DFT results

When chromium on a lattice site in hcp Fe (P63/mmc, hexagonal) (1 in 36) is calculated with r2SCAN (remark: doubtful), the density of states within about 0.4 eV of the Fermi energy is 1.026 states/eV per atom, the spin polarization P close to the Fermi level is -67.45 % and the largest atomic spin magnetic moment is 2.836 μ_B. We ran r2SCAN on the (110) surface plane of Tl2Cu2GeTe4 (Fmm2, orthorhombic) (12.4 Å film) and found that its γ_surf is 0.17 J/m².